The recoil ejection of Si(NH2) from the surface of amorphous Si2N2O with 1.7 NH2, 3.4 OH and 3.4 NH per nm² (21.56 eV kick of the Si(NH2) group as a whole away from the surface along its normal, attached through 2 Si-O and 1 Si-N bonds, Si 2.33 Å below the topmost atom, 1.18 nm² cell at 0 K, one trajectory) was studied in r2SCAN molecular dynamics (remark: a learned potential made the glass), where its magnetic moment within the Si(NH2)'s atomic spheres (at 5.59 fs) equals 0.00 μB, its magnetic moment within the Si(NH2)'s atomic spheres (at 11.47 fs) equals 0.00 μB, its magnetic moment within the Si(NH2)'s atomic spheres (at 19.14 fs) equals 0.40 μB, its magnetic moment within the Si(NH2)'s atomic spheres (at 29.23 fs) equals 0.13 μB, its magnetic moment within the Si(NH2)'s atomic spheres (at 39.73 fs) equals 0.00 μB and its magnetic moment within the Si(NH2)'s atomic spheres (at 51.73 fs) equals 0.00 μB.